First-principles data

hexagonal NbN(101̄0)/orthorhombic In₄Se₃(010) interface by r²SCAN+rVV10 => shortest distance across 2.61 Å, interface dipole 0.526 eV
Fm-3m Al(100) on P2/c YTaO4(010), fit 3 by r²SCAN+rVV10 (remark: this method failed a lab check: work of separation) => work of separation 0.591 J/m²
cubic SrO(100)/orthorhombic Gd₃GaO₆(110) heterostructure by r²SCAN+rVV10 with HSE06 band edges (remark: 4f levels left out) => valence offset (film less substrate) 1.03 eV, conduction offset (film less substrate) 0.483 eV
P6/mmm ThIr5(10-10) on P-3m1 SrMg2As2(10-11) by r²SCAN+rVV10 with HSE06 band edges (remark: this method failed a lab check: a barrier's change between two metals on one substrate) => electron barrier 0.354 eV, hole barrier 1.50 eV